Calculated properties

HSE12s gives Ir3Si2 (space group #164) (biaxial ε∥ = +2%, (0001) plane) a calculated band gap of 0.00 eV. r²SCAN predicts that Ta3Nb2CrC6 (space group #156) (under uniaxial strain of -4.5% in the [1-100] direction, other dimensions fixed) has a density of states within about 0.4 eV of the Fermi level of 0.304 states/eV per atom, a spin polarisation near the Fermi level of 2.63 % and a largest spin moment on one atom of 2.025 μB. HSE06+D3 predicts that C5H5Cl3Hf (space group #11) (at 1.5 gigapascals) has a lattice constant a of 6.336 Å, a lattice constant b of 10.35 Å, a lattice constant c of 6.546 Å, a density of 3.011 g/cm³, a mean distance to the nearest neighbour of 1.435 Å and a mean distance from the Hf site to its 8 nearest neighbours of 2.399 Å. r²SCAN predicts that Na2LiCoH6 (space group P-3m1) has a volume of 10.4 Å³ per atom. r²SCAN predicts that Ti3Co2PtSi3 (space group #8) (under uniaxial strain of +3% in the [001] direction, other dimensions fixed) has a mean distance to the nearest neighbour of 2.369 Å, a shortest distance from Pt to its first shell of neighbours of 2.468 Å and a longest distance from Pt to its first shell of neighbours of 3.057 Å. r²SCAN predicts that a 2D sheet of GeSeTe (-0.5% in-plane biaxial strain) has a lowest optical phonon at the zone centre (negative if imaginary) of 64.11 cm⁻¹. r²SCAN predicts that Hg5BeSe5Te (space group Pmm2) has a volume of 28.3 Å³ per atom. MACE-MPA-0 (machine-learned potential) gives WIr2Co (space group #40) (remark: without LO-TO splitting) a highest zone-center phonon frequency of 211 cm⁻¹. r²SCAN+rVV10 predicts that FeN3O3Br (space group #186) (remark: doubtful) has a hole mass (harmonic mean over directions) of 4.776 m_e. GGA-PBEsol gives Fe3Al4 (space group #139) a calculated band gap of 0.00 eV. MVS gives MgCr5Se8 (space group #216) a density of states within about 0.4 eV of the Fermi level of 0.290 states/eV per atom, a spin polarisation near the Fermi level of 99.96 % and a largest spin moment on one atom of 3.722 μB. r²SCAN predicts that In4Ta2O11 (space group #2) has a mean electron effective mass of 0.36 electron masses.